Simulation summary

With VASP (HSE06 single points, Freysoldt), we obtain for a four-coordinate vacancy with one La neighbor in the polar phase of HfO2 at a relative chemical potential Δμ(O) of −2 eV a first-electron trap depth of 2.11 eV, a vertical trap depth of the first electron of 3.41 eV and an effective correlation energy U_eff of 0.379 eV.